Calculated properties

Calculations on Ca2GaRu in R3m with r2SCAN+rVV10 yield a reflectivity at 450 nm of 60 %, a reflectivity at 550 nm of 60 %, a reflectivity at 633 nm of 57 % and a reflectivity at 650 nm of 57 %.
Calculations on BaGaO7YZn3 in P6_3mc with GW (G0W0 from r2SCAN) yield a calculated minimum direct energy gap of 4.65 eV, a quasiparticle weight at the valence band maximum of 0.77, a quasiparticle weight at the conduction band minimum of 0.84, a bandgap calculated with spin–orbit coupling (SOC) of 4.64 eV and a calculated minimum vertical band gap in the presence of SOC of 4.64 eV.
With r2SCAN shifted to the HSE06 gap, we obtain for caesium selenite in P-3m1 a direct absorption edge (α = 1 μm⁻¹) of 5.60 eV, a calculated optical absorption onset relative to Eg of 0.08 eV, a direct absorption edge (α = 10 μm⁻¹) of 5.64 eV, a linear absorption coefficient (direct transitions, 589 nm) of 0.00 per μm and an ideal solar cell efficiency η (thickness L = 0.5 μm, direct absorption) of 0.0 %.
Calculations on Au2BiCa2 in Cmmm with r2SCAN+rVV10 yield a perceptual lightness L* of 73, a CIELAB red-green coordinate a* of 9, a CIELAB b* of -1 and a C* of 9.
Calculations on CsF12Hg4Na3 in Im-3 with r²SCAN yield an average Bader volume of Cs of 29.9 Å³, an average Bader volume of Na of 9.4 Å³, an average Bader volume of Hg of 18.2 Å³ and an average Bader volume of F of 16.0 Å³.
Calculations on Cl6CrCsRb2 in P2_1/c with r2SCAN+U+rVV10 yield an E_f of -1.93 eV atom⁻¹.
Calculations on Au2MgZn2Zr in P-3m1 with r²SCAN (remark: metallic, and in good metals electrons carry most of the heat) yield a Pugh's ratio B/G of 2.48, a longitudinal wave speed cL of 3.92 km s⁻¹, a transverse acoustic velocity of 2.01 km s⁻¹, an average sound velocity of 2.25 km s⁻¹, a Debye temperature θD of 257 K and a κL,min of 0.65 W m⁻¹ K⁻¹.
With r²SCAN, we obtain for Y3ZnIn3Ge2 in P-62m an E_f of -0.63 eV atom⁻¹.